Simulation summary

bare Si(001)-(2×1) surface, biaxial strain −3.0%, reaction GeH4(g) → GeH3* + H* (dissociative adsorption) at the two atoms of one dimer (bare Si and bare Si), lateral cell area of 2.22 nm² / HSE06-D3(BJ)//r²SCAN+rVV10 (remark: not checked against measurements) / reactant adsorption energy (negative if bound) -0.57 eV / reaction energy from separated reactants to product -2.42 eV